Calculations on the oxidative addition [Rh(Me-amd)(CO)] + H2S → [RhH(Me-amd)(SH)(CO)] in the gas phase (Me-amd: N,N'-dimethylacetamidinate) with ωB97X-D3(BJ) yield a Hirshfeld partial charge on the Rh atom of the first reactant of 0.21 e, a r(S-H) for the reacting bond of reactant 2 of 1.34 Å, a S–H Mayer bond order in the second reactant (reacting bond) of 0.99 and a Hirshfeld charge at the S center of the second reactant of -0.13 e.
Calculations on the gas-phase reaction of RhH(CO)3 with Si2H6 giving the oxidative-addition product RhH(SiH3)2(CO)3 with ωB97X-D3(BJ) yield a Hirshfeld partial charge on the Rh atom of the first reactant of 0.07 e, a Si–Si distance of the second reactant's reacting bond of 2.33 Å, a Mayer bond index of the reacting Si–Si bond of the second reactant of 0.95 and a Hirshfeld charge of the reacting Si atom in the second reactant of 0.2 e.
With ωB97X-D3(BJ), we obtain for the gas-phase oxidative addition Rh(C2H4)2(acac) + HI → RhH(C2H4)2(acac)I (acac: acetylacetonate) a Hirshfeld partial charge on the Rh atom of the first reactant of 0.36 e, a r(I-H) for the reacting bond of reactant 2 of 1.61 Å, an I–H Mayer bond order in the second reactant (reacting bond) of 0.99 and a Hirshfeld charge at the I center of the second reactant of -0.06 e.